Computed values

DFT (r2SCAN) run on interfacial C at coincident Rh(111)/w-AlN(000-1) (N-terminated), one solute atom per 0.75 nm², matched at 4:3 surface cells, rotated by 30°, AlN strained by -0.1% and -0.1% (remark: not checked against measurements; an idealized interface, with no sites tried inside the AlN) finished: bulk-to-free-surface segregation energy of an interstitial solute in rhodium, onto the Rh fracture surface (negative ⇒ segregation favoured) = -0.75 eV